DFT results

[HSE06] one absorbed water molecule (undissociated or split into a hydroxyl pair) in an amorphous oxide with cation ratio In:Ga:Zn = 4:1:1, at a site beside a void where it rests at charge 0 as two hydroxyls, with O bonded to In at 2.06 Å, In at 2.18 Å, and O bonded to Zn at 1.98 Å, In at 2.10 Å, Fermi level at the conduction band minimum, against water vapour (remark: a learned potential made the glass; not checked against measurements, and a related check on crystals missed; without dispersion; one site in one model; includes a lasting rearrangement of the glass): formation energy in charge state 0 = -1.93 eV
[r2SCAN+rVV10//rev-vdW-DF2] CH-precovered Ru(0001) (9.8 CH per nm²) with adsorbed NH2, 1.02 nm² cell (remark: the same calculation in rev-vdW-DF2 missed its lab check on clean surfaces): formation energy referenced to gas-phase NH3 and H2 = -0.71 eV, shift in adsorption energy vs. the clean surface (positive if weaker) = 0.10 eV
[r2SCAN+rVV10//rev-vdW-DF2] Hf(HI)NI on Hf/N-terminated HfN(100) (remark: the same calculation in rev-vdW-DF2 missed its lab check; the program warned about an electronic state): reaction energy to form it from solid hafnium and gaseous HI, NH3 and H2 = -3.75 eV
[rev-vdW-DF2] Mo((CH3)3CN)(N(CH3)2)2 adsorbed on Mo/N-terminated β-Mo2N(001) (remark: this method missed its lab check): reaction energy to form it from solid molybdenum and gaseous CH4, NH3 and H2 = 3.58 eV
[RPBE//rev-vdW-DF2] MoO adsorbed on Mo(321) (remark: the same calculation in rev-vdW-DF2 missed its lab check): formation energy relative to Mo(s), H2O(g) and H2(g) = -1.15 eV
[rev-vdW-DF2] P(ads) as an atomic adsorbate on Al-terminated RuAl(100) (remark: this method missed its lab check): formation energy referenced to gas-phase PH3 and H2 = -1.32 eV
[r2SCAN+rVV10//rev-vdW-DF2] CF2/Co(0001) (remark: the same calculation in rev-vdW-DF2 missed its lab check): formation energy relative to HF(g), CH4(g) and H2(g) = 2.52 eV
[HISS] Cl_O in amorphous In-Ga-Zn-O (In:Ga:Zn = 1:2:1), at an O site originally bonded to Ga at 1.84 Å, Ga at 1.87 Å, Zn at 2.33 Å, Fermi level at the conduction band minimum, against ½Cl2 and ½O2 (remark: a learned potential made the glass; not checked against measurements; one site in one model): formation energy in charge state +1 = 1.63 eV, formation energy in charge state -1 = 2.98 eV
[HSE06 (relaxed in HSE06)] F_O in amorphous In-Ga-Zn-O (In:Ga:Zn = 1:3:2), at an O site originally bonded to Ga at 1.84 Å, Zn at 1.88 Å, In at 2.22 Å, Fermi level at the conduction band minimum, against ½F2 and ½O2 (remark: a learned potential made the glass; not checked against measurements; one site in one model): formation energy in charge state +1 = -0.43 eV
[RPBE//rev-vdW-DF2] NCH2CH2N on Al/Ni-terminated NiAl(110) (remark: the same calculation in rev-vdW-DF2 missed its lab check): formation energy relative to NH3(g), CH4(g) and H2(g) = 3.44 eV
[HSE06 (relaxed in HSE06)] F on O's site in amorphous Ga2O3, at an O site originally bonded to Ga at 1.81 Å, Ga at 1.89 Å, Ga at 1.90 Å, Fermi level at the conduction band minimum, against ½F2 and ½O2 (remark: a learned potential made the glass; not checked against measurements; one site in one model): formation energy in charge state +1 = 0.41 eV
[rev-vdW-DF2] W(CO)3/W(110) (remark: this method missed its lab check): reaction energy to form it from solid tungsten and gaseous CH4, H2O and H2 = 3.20 eV
[HSE06] interstitial O near the interface of Si4O5N2 on Si(001), 8.1 Å into the Si from interface 1, bonded to 2 Si at charge 0, Fermi level at the VBM of Si, against O2 molecules (remark: one site in one model; not checked against measurements): defect formation energy in charge state 0 = -2.68 eV
[optB88-vdW//rev-vdW-DF2] atomic Ir adsorbed on Al/Ir-terminated IrAl(110) (remark: the same calculation in rev-vdW-DF2 missed its lab check): ΔE_form vs. Ir(s) = 1.55 eV
[r2SCAN+rVV10//rev-vdW-DF2] CH2C(O)CHCHCHCH/Rh(111) (remark: the same calculation in rev-vdW-DF2 missed its lab check; the slab's lower magnetic state isn't used): formation energy relative to CH4(g), H2O(g) and H2(g) = 5.48 eV
[optB88-vdW//rev-vdW-DF2] CH3CH2C/Ir(211) (remark: the same calculation in rev-vdW-DF2 missed its lab check): formation energy referenced to gas-phase CH4 and H2 = 1.28 eV
[r²SCAN] interstitial H near the interface of HfO2/SiO2 on Si0.75Ge0.25(001) strained to Si, 1.6 Å into the amorphous SiO2 from interface 1, the upper (001) face of Si0.75Ge0.25 against SiO2, bonded to 1 O at charge +1, bonded to 1 Si at charge -1, Fermi level at the VBM of Si0.75Ge0.25, against H2 molecules (remark: one site in one model; not checked against measurements): defect formation energy in charge state -1 = 0.77 eV
[optB88-vdW//rev-vdW-DF2] atomic H adsorbed on Si-terminated C54-TiSi2(111) precovered with 15.4 Si per nm², 1.82 nm² cell (remark: the same calculation in rev-vdW-DF2 missed its lab check on clean surfaces; the surface itself rearranges; the layer rearranges into a lower form than its reference; the layer is metastable): formation energy relative to H2(g) = -0.73 eV
[RPBE//rev-vdW-DF2] Ir(CH2CHCH2)(CO)2(ads) on IrSi(011) (b < a < c setting) with outermost Si layer (remark: the same calculation in rev-vdW-DF2 missed its lab check): reaction energy to form it from solid iridium and gaseous CH4, H2O and H2 = 6.54 eV
[HISS] interstitial H atom near the interface of a SiO2 layer on Si(001), 7.1 Å into the Si from interface 1, bonded to 2 Si at charge +1, bonded to 1 Si at charge -1, Fermi level at the VBM of Si, against H2 molecules (remark: one site in one model; its depth differs with its charge; not checked against measurements): defect formation energy in charge state -1 = 2.83 eV
[optB88-vdW//rev-vdW-DF2] Ta(CH3CH(CH2)CH3)(CH3)3Cl/Al3Ta(110) (Al-terminated) (remark: the same calculation in rev-vdW-DF2 missed its lab check; some starts fell apart, so it may be short-lived): reaction energy to form it from solid tantalum and gaseous CH4, HCl and H2 = 3.10 eV
[r²SCAN] near-interface Ga_Hf in an a-HfO2/a-InGaZn4O7 stack, 0.7 Å into the amorphous HfO2 from interface 1, at a site bonded to 5 O, Fermi level at the VBM of amorphous InGaZn4O7, against α-Ga and hcp Hf (remark: one site in one model; not checked against measurements): defect formation energy in charge state +1 = 5.99 eV, defect formation energy in charge state 0 = 6.34 eV, defect formation energy in charge state -1 = 6.64 eV
[DD-PBE0] N_O in amorphous In-Ga-Zn-O (In:Ga:Zn = 5:1:3), at an O site originally bonded to Zn at 1.91 Å, Zn at 1.99 Å, In at 2.25 Å, Fermi level at the conduction band minimum, against ½N2 and ½O2 (remark: a learned potential made the glass; not checked against measurements, and a related check on crystals missed; a single hole may be bound too weakly; one site in one model): formation energy in charge state 0 = 4.68 eV
[HSE06 (relaxed in HSE06)] interstitially incorporated O2 molecule in amorphous-phase InGaZnO4, at a site beside a void where it rests at charge 0 as a triplet O2 molecule, with O bonded to no metal, and O bonded to Zn at 2.25 Å, Fermi level at the conduction band minimum, against O2 gas (remark: a learned potential made the glass; not checked against measurements, and a related check on crystals missed; without dispersion; one site in one model): formation energy in charge state 0 = 1.59 eV, formation energy in charge state -1 = 0.74 eV, formation energy in charge state -2 = 0.30 eV